Simulation summary

We ran MS1 on monoclinic Al₂Ga₂SSe₅ (Cm) and found that its theoretical smallest direct gap is 0.924 eV.